Calculated properties

crystal, space group, case, functional, remark, result
Au3CuSn4(1 0 0) slab, "C2/m, No. 12", 16.1 Å thin film, PBE, -, electron work function 4.50 eV
In4Ga2As3Sb3, "C2, No. 5", -, LDA, -, calculated VBM–CBM gap 0.00 eV
Ca4SeS3O12, "Pm, No. 6", -, PBE, -, average nearest-neighbor distance around Se (CN = 3) 1.733 Å; average nearest-neighbor distance around S (CN = 3) 1.556 Å
HfMoCN, "P3, No. 143", -, r²SCAN, -, D(E) averaged from about 0.4 eV below to about 0.4 eV above EF 0.286 states/eV per atom
GaAlAsP, Pm, -, PBEsol, -, volume 21.5 Å³ per atom
ordered Ge0.125Si0.875, "R3m, No. 160", "Co_Si (site 7 of 7), 1 out of 28", TPSS, "doubtful: the moment doesn't fit the electron count, so bands are partly filled on this k-mesh", calculated occupied-unoccupied gap 0.000 eV
HfTaNbC3, "P3m1, No. 156", -, rev-vdW-DF2, -, D(E) averaged from about 0.4 eV below to about 0.4 eV above EF 0.295 states/eV per atom
hcp ruthenium metal, "P63/mmc, No. 194", -, r2SCAN+SOC, -, D(E) averaged from about 0.2 eV below to about 0.2 eV above EF 0.776 states/eV per atom; ⟨vF⟩ 6.765 10⁵ m/s
L10 PtZn, P4/mmm, "Pd substituting for Pt, 12.5% Pd", PBE, -, D(E) averaged from about 0.4 eV below to about 0.4 eV above EF 0.220 states/eV per atom
VPtNi(0 1 0) slab, "Imm2, No. 44", 5.5 Å thin film, PBE, -, average nearest-neighbor distance 2.517 Å; separation of the film's two opposite outermost atomic planes 3.699 Å; closest atom–atom distance 2.494 Å
ordered Sn0.5Si0.5, "Imm2, No. 44", -, r2SCAN+rVV10, -, Hill shear modulus 31.68 GPa; isotropic Young's modulus in the Voigt–Reuss–Hill (VRH) scheme 80.81 GPa; ΔE_mix vs. I4/mmm Si and I4/mmm Sn 110.7 meV/atom
L12 MnNi3(1 1 1) slab, -, 4.0 Å thin film, PBE, -, electron work function 4.61 eV